Computed values

Within r²SCAN+rVV10, tetragonal ordered Ba<sub>0.5</sub>Ca<sub>0.5</sub>CrO<sub>3</sub> (P4/mmm) (spins antiparallel between neighbouring (001) planes) is found to have a computed band gap of 0.00 eV.
Cu2S (P43212) was studied in DFT-r2SCAN, where its computed band gap equals 0.89 eV. In the lab, Cu2S (P21/c) shows a band gap of 1.2 eV (p-type).
cubic Mg<sub>2</sub>Pt (Fm-3m) was studied in DFT-PBE, where its computed band gap equals 0.00 eV.
rhombohedral BaO<sub>3</sub>Ti was studied in GLLB-SC, where its computed band gap equals 4.65 eV. In experiments on BaO3Ti (perovskite, P4mm), the band gap is 3.3 eV (approximate).